Calculated properties

One Cl2 molecule in amorphous SiO2 (at one cell's bottleneck, in a ring of 9 Si and 9 O atoms, centred 2.17 Å from the nearest atom of the undisturbed glass, closest contact Cl to O 2.71 Å) was studied in r2SCAN+rVV10 (remark: a learned potential made the glass), where its length of the hop over the barrier equals 6.3 Å, its largest net move of an atom of the glass in the hop over the barrier equals 0.6 Å, its barrier of that single hop from its shallower side (at coarser settings) equals 1.05 eV and its barrier of that single hop from its deeper side (at coarser settings) equals 1.86 eV.
Within r2SCAN+rVV10, one CH4 molecule in BPSG dielectric containing three boron and two phosphorus atoms per 14 silicon atoms (represented by Si28B6P4O75) (at one cell's bottleneck, in a ring of 5 Si, 2 B and 7 O atoms, centred 1.98 Å from the nearest atom of the undisturbed glass, closest contact H to O 2.03 Å) (remark: the glass is a bond-switching model; bonds of the glass change; counted from a lower form of the glass) is found to have a length of the hop over the barrier of 4.1 Å, a largest net move of an atom of the glass in the hop over the barrier of 0.6 Å, a barrier of that single hop from its shallower side (at coarser settings) of 1.07 eV and a barrier of that single hop from its deeper side (at coarser settings) of 1.69 eV.
One H2O molecule in carbon-doped oxide (SiCOH) with one CH3 per Si (amorphous Si22C22O33H66 model) (at one cell's bottleneck, centred 1.9 Å from the nearest atom of the undisturbed glass, closest contact H to H 1.97 Å) was studied in r2SCAN+rVV10 (remark: the glass is a bond-switching model; a lower path may be missing), where its length of the hop over the barrier equals 1.6 Å, its largest net move of an atom of the glass in the hop over the barrier equals 0.4 Å, its barrier of that single hop from its shallower side (at coarser settings) equals 0.03 eV and its barrier of that single hop from its deeper side (at coarser settings) equals 0.04 eV.
One triplet O2 molecule in fluorosilicate glass (SiOF) with 7% F (modelled as Si36F8O68) (at one cell's bottleneck, in a ring of 9 Si and 9 O atoms, centred 1.72 Å from the nearest atom of the undisturbed glass, closest contact O to F 2.45 Å) was studied in r2SCAN+rVV10 (remark: the glass is a bond-switching model; the search can miss sites where the gas takes an electron or reacts), where its length of the hop over the barrier equals 1.4 Å, its largest net move of an atom of the glass in the hop over the barrier equals 0.7 Å, its barrier of that single hop from its shallower side (at coarser settings) equals 0.11 eV and its barrier of that single hop from its deeper side (at coarser settings) equals 0.13 eV.
One triplet O2 molecule in organosilicate glass (SiCOH) with 25% of its bridges as Si-CH2-Si (Si32C16O48H32 model) (at one cell's bottleneck, in a ring of 7 Si and 7 O atoms, centred 2.43 Å from the nearest atom of the undisturbed glass, closest contact O to O 2.67 Å) was studied in r2SCAN+rVV10 (remark: the glass is a bond-switching model; the search can miss sites where the gas takes an electron or reacts), where its length of the hop over the barrier equals 5.1 Å, its largest net move of an atom of the glass in the hop over the barrier equals 0.3 Å, its barrier of that single hop from its shallower side (at coarser settings) equals 0.40 eV and its barrier of that single hop from its deeper side (at coarser settings) equals 0.45 eV.
Within r2SCAN+rVV10, one Kr atom in amorphous SiOCN with 11% H (modelled as Si40O40N18C10H14) (at one cell's bottleneck, in a ring of 8 Si, 1 C, 2 N and 5 O atoms, centred 2.12 Å from the nearest atom of the undisturbed glass, closest contact Kr to H 2.40 Å) (remark: the glass is a bond-switching model) is found to have a length of the hop over the barrier of 4.9 Å, a largest net move of an atom of the glass in the hop over the barrier of 0.1 Å, a barrier of that single hop from its shallower side (at coarser settings) of 0.95 eV and a barrier of that single hop from its deeper side (at coarser settings) of 1.00 eV.
One HCl molecule in amorphous Si4O5N2 (at one cell's bottleneck, in a ring of 6 Si, 1 N and 5 O atoms, centred 1.93 Å from the nearest atom of the undisturbed glass, closest contact H to O 2.25 Å) was studied in r2SCAN+rVV10 (remark: a learned potential made the glass; for the intact gas, which may also react with the glass), where its length of the hop over the barrier equals 6.8 Å, its largest net move of an atom of the glass in the hop over the barrier equals 0.2 Å, its barrier of that single hop from its shallower side (at coarser settings) equals 2.12 eV and its barrier of that single hop from its deeper side (at coarser settings) equals 2.81 eV.
One Ne atom in low-k organosilicate glass (SiCOH) with a 1:3 CH3:Si ratio (Si30C10O55H30 supercell) (at one cell's bottleneck, in a ring of 9 Si and 9 O atoms, centred 2.15 Å from the nearest atom of the undisturbed glass, closest contact Ne to H 2.27 Å) was studied in r2SCAN+rVV10 (remark: the glass is a bond-switching model), where its length of the hop over the barrier equals 5.1 Å, its largest net move of an atom of the glass in the hop over the barrier equals 0.2 Å, its barrier of that single hop from its shallower side (at coarser settings) equals 0.13 eV and its barrier of that single hop from its deeper side (at coarser settings) equals 0.14 eV.
One Ne atom in organosilicate glass (SiCOH) with CH3/Si = 2/3 (Si27C18O45H54 model) (at one cell's bottleneck, centred 1.88 Å from the nearest atom of the undisturbed glass, closest contact Ne to H 2.09 Å) was studied in r2SCAN+rVV10 (remark: the glass is a bond-switching model), where its length of the hop over the barrier equals 5.8 Å, its largest net move of an atom of the glass in the hop over the barrier equals 0.3 Å, its barrier of that single hop from its shallower side (at coarser settings) equals 0.27 eV and its barrier of that single hop from its deeper side (at coarser settings) equals 0.31 eV.
One Xe atom in amorphous SiCN:H with a hydrogen content of 39 at.% (simulation cell Si36N22C28H54) (at one cell's bottleneck, centred 0.98 Å from the nearest atom of the undisturbed glass, closest contact Xe to H 2.59 Å) was studied in r2SCAN+rVV10 (remark: the glass is a bond-switching model), where its length of the hop over the barrier equals 4.7 Å, its largest net move of an atom of the glass in the hop over the barrier equals 2.1 Å, its barrier of that single hop from its shallower side (at coarser settings) equals 1.11 eV and its barrier of that single hop from its deeper side (at coarser settings) equals 1.49 eV.
One H2 molecule in amorphous Si44N62H26 (a model of SiN:H at 20 at.% H concentration) (at one cell's bottleneck, in a ring of 10 Si and 10 N atoms, centred 1.68 Å from the nearest atom of the undisturbed glass, closest contact H to H 1.94 Å) was studied in r2SCAN+rVV10 (remark: the glass is a bond-switching model), where its length of the hop over the barrier equals 5.0 Å, its largest net move of an atom of the glass in the hop over the barrier equals 0.2 Å, its barrier of that single hop from its shallower side (at coarser settings) equals 0.38 eV and its barrier of that single hop from its deeper side (at coarser settings) equals 0.61 eV.
Within r2SCAN+rVV10, one N2 molecule in Al2SiO5 (amorphous) (at one cell's bottleneck, in a ring of 3 Al, 3 Si and 6 O atoms, centred 1.59 Å from the nearest atom of the undisturbed glass, closest contact N to O 2.37 Å) (remark: a learned potential made the glass; bonds of the glass change) is found to have a length of the hop over the barrier of 5.9 Å, a largest net move of an atom of the glass in the hop over the barrier of 0.5 Å, a barrier of that single hop from its shallower side (at coarser settings) of 1.47 eV and a barrier of that single hop from its deeper side (at coarser settings) of 2.69 eV.